Computed values

With r2SCAN+rVV10, we obtain for the reaction [C3H7O]* + Mo(CO)6 → [C3H7O]Mo(CO)5* + CO at a full inhibitor layer of isopropanol (bound by iPrOH + OH* → C3H7O* + H2O; 3.6 per nm²), less one molecule per cell, on amorphous Al2O3 surface bearing 7.2 OH groups per nm² (surface cell area 1.11 nm²) (remark: one patch of a glass that a learned potential made; the slab has a lower form) a q_B(reacting O, TS) from Bader charge analysis of -1.36 e, a q_B(reacting Mo, TS) from Bader charge analysis of 1.45 e and a q_B(reacting C, TS) from Bader charge analysis of 1.17 e.

With r2SCAN+rVV10, we obtain for the reaction O-H* + Ru(tmm)(CO)3 → O-Ru(CO)3(tmm·H)* (Ru(tmm)(CO)3 = tricarbonyl(trimethylenemethane)ruthenium) at a full inhibitor layer of aniline (bound by aniline → C6H6N* + H*; 1.4 per nm²), less one molecule per cell, on dried a-SiO2 with strained, exposed Si sites and 1.4 free OH/nm² (surface cell area 1.45 nm²) (remark: one patch of a glass that a learned potential made; the slab has a lower form) a q_B(reacting O, TS) from Bader charge analysis of -1.48 e, a q_B(reacting H, TS) from Bader charge analysis of 0.60 e, a q_B(reacting Ru, TS) from Bader charge analysis of 0.94 e and a q_B(reacting C, TS) from Bader charge analysis of -0.18 e.

Calculations on the reaction [C2H5O]* + Ru(tmm)(CO)3 → [C2H5O]Ru(tmm)(CO)2* + CO (Ru(tmm)(CO)3 = tricarbonyl(trimethylenemethane)ruthenium) at a full inhibitor layer of ethanol (bound by EtOH + OH* → C2H5O* + H2O; 4.1 per nm²), less one molecule per cell, on amorphous TiO2 with 4.1 OH per nm² (1.46 nm² cell) with r2SCAN+rVV10 (remark: an unconfirmed saddle; one patch of a glass that a learned potential made) yield a q_B(reacting O, TS) from Bader charge analysis of -1.15 e, a q_B(reacting Ru, TS) from Bader charge analysis of 0.90 e and a q_B(reacting C, TS) from Bader charge analysis of 1.15 e.

With r2SCAN+rVV10, we obtain for the reaction [C5H7O2]* + Ru(dmbd)(CO)3 → [C5H7O2]Ru(dmbd)(CO)2* + CO (Ru(dmbd)(CO)3 = tricarbonyl(2,3-dimethylbutadiene)ruthenium) at a full inhibitor layer of acetylacetone (enol) (bound by Hacac + NH2* → C5H7O2* + NH3; 3.4 per nm²) on amorphous Si3N4 surface with 4.3 NH2 nm⁻² and 4.3 NH nm⁻² (surface cell area 1.16 nm²) (remark: an unconfirmed saddle; one patch of a glass that a learned potential made; the slab has a lower form) a q_B(reacting O, TS) from Bader charge analysis of -1.20 e, a q_B(reacting Ru, TS) from Bader charge analysis of 0.90 e and a q_B(reacting C, TS) from Bader charge analysis of 1.07 e.

Calculations on the reaction O-[C3H9Si]* + Hf(NMe2)4 → O-Hf(NMe2)3* + [C3H9Si]NMe2 (Hf(NMe2)4 = tetrakis(dimethylamido)hafnium) at a full inhibitor layer of hexamethyldisilazane (bound by SiMe3(NHSiMe3) + H* → SiC3H9* + SiC3H11N; 2.5 per nm²) on amorphous HfO2 surface bearing 6.7 OH groups per nm² (surface cell area 1.19 nm²) with r2SCAN+rVV10 (remark: an unconfirmed saddle; one patch of a glass that a learned potential made; other bonds change too) yield a q_B(reacting O, TS) from Bader charge analysis of -1.54 e, a q_B(reacting Si, TS) from Bader charge analysis of 2.95 e, a q_B(reacting Hf, TS) from Bader charge analysis of 2.47 e and a q_B(reacting N, TS) from Bader charge analysis of -1.28 e.

With r2SCAN+rVV10, we obtain for the reaction Ru(tmm)(CO)3 → Ru(tmm)(CO)2* + CO (Ru(tmm)(CO)3 = tricarbonyl(trimethylenemethane)ruthenium) at a full inhibitor layer of (dimethylamino)trimethylsilane (bound by SiMe3(NMe2) + H* → SiC3H9* + C2H7N; 3.9 per nm²), less one molecule per cell, on amorphous Ta2O5 surface bearing 4.7 OH groups per nm² (surface cell area 1.27 nm²) (remark: one patch of a glass that a learned potential made; the slab has a lower form) a q_B(reacting O, TS) from Bader charge analysis of -1.21 e, a q_B(reacting Ru, TS) from Bader charge analysis of 0.86 e and a q_B(reacting C, TS) from Bader charge analysis of 1.13 e.